compound, case, method, remark, result
HF-induced splitting of Si(OSiH₃)(OH)₂-OSiH₃ (SiO₂ model cluster) at its Si–O bond with H₃O⁺ as co-reactant under aqueous conditions, "3 further explicit waters, etchant at 1 mol/L, its parts already together, an alternative to the lowest path found, associative path", ωB97M-V/C-PCM//B3LYP-D4, this method missed its lab check, Gibbs free energy barrier at 25 °C (largest rise from the reactants or any preceding minimum) 78.4 kJ mol⁻¹
"breaking of the Si-O bond in a cluster model of SiO₂, SiF₃-OSi(OH)₃, on reaction with H₂PO₄⁻ in the aqueous phase", "3 further explicit waters, etchant at 1 mol/L, associative path", PBE0-D3(BJ)/SMD//B3LYP-D4, this method missed its lab check, Gibbs free energy barrier at 25 °C (largest rise from the reactants or any preceding minimum) 41.5 kJ mol⁻¹; log10 of the pseudo-first-order Eyring rate constant per bond in s⁻¹ at 25 °C and 1 mol/L etchant 5.5
aqueous Y-O scission with H₃PO₄ as the etching species (Y(OH)₂(H₂O)-OY(OH)₂(H₂O) cluster for Y₂O₃), "3 further explicit waters, etchant at 1 mol/L, a path on which the metal first binds the new group", ωB97M-V/C-PCM//B3LYP-D4, "this method missed its lab check; the metal has fewer neighbors than in many solids, so may react far more easily than its film; the metal may hold too few waters; ωB97M-V's barriers on metals are below measured ones; forms with a further bridge, which can be much lower, were left out", Gibbs free energy barrier at 25 °C (largest rise from the reactants or any preceding minimum) 71.0 kJ mol⁻¹; log10 of the pseudo-first-order Eyring rate constant per bond in s⁻¹ at 25 °C and 1 mol/L etchant 0.4
"aqueous cleavage of the Si-O bond of C6H18O3Si3 (SMILES C[Si]1(C)O[Si](C)(C)[O:2][Si:1](C)(C)O1, between its mapped atoms) by water", "3 further explicit waters, in pure water, direct path with no adduct", PBE0-D3(BJ)/SMD//B3LYP-D4, this method missed its lab check, Gibbs free energy barrier at 25 °C (largest rise from the reactants or any preceding minimum) 140.0 kJ mol⁻¹; log10 of the pseudo-first-order Eyring rate constant per bond in s⁻¹ at 25 °C in pure water -11.7